Simulation summary

- K6Fe2O5 [Cm]: SOGGA net magnetization 0.0 μB/atom
- K2PbMnV2O8 [P-3m1]: LAK net magnetization 0.4 μB/atom